Calculated properties

Task: estimate the B2GP-PLYP-D3(BJ)//ωB97X-D3(BJ) result for gaseous Ni(CO)2 (name: dicarbonylnickel) (remark: not checked against measurements; the double hybrid and the other functionals disagree; spin-contaminated).
Answer: E(neutral) − E(anion) with both at the neutral equilibrium geometry -1.47 eV, adiabatic electron affinity EA_ad -1.30 eV and first VDE of the corresponding monoanion -1.10 eV

Q: What does r2SCAN-D4//ωB97X-D3(BJ) give for gaseous Co(CO) (name: carbonylcobalt) (remark: not checked against measurements)?
A: The E(neutral) − E(anion) with both at the neutral equilibrium geometry is 0.94 eV, the adiabatic electron affinity EA_ad is 1.00 eV and the first VDE of the corresponding monoanion is 1.00 eV.